Calculated properties

Calculations on the (110) Ba3Ga2 surface (C2/c, No. 15) (18.4-Å-thick slab) with HSE06 yield a work function of 2.20 eV. Calculations on the (100) Mg2ScSn3 surface (Cmmm, No. 65) (4.5-Å-thick slab) with r2SCAN+D3(BJ)-ATM yield a work function of 3.81 eV. With HSE06, we obtain for the (110) LaNiCu2 surface (P-1, No. 2) (12.1-Å-thick slab) a work function of 2.95 eV. Calculations on a (010) film of Ta5Ru (about 14 Å thick ({110} on the underlying cubic axes), with Hf for the outermost Ta) with LDA yield a work function of 4.73 eV.